Task: estimate the DFT (PBEsol) result for the band of the O-H stretch of weakly hydrogen-bonded OH bonded to Si (the higher in wavenumber of 2 such; 2 modes per cell) at the reacting site before the step O-H* + Hf(MeCp)2Me(OMe) → O-Hf(MeCp)2(OMe)* + CH4 on α-cristobalite SiO2(101) with 4.9 single silanols per nm² (1.6 nm² cell) (remark: such values missed their lab check in r2SCAN+rVV10).
Answer: intensity-weighted band center in the harmonic approximation 3588 cm-1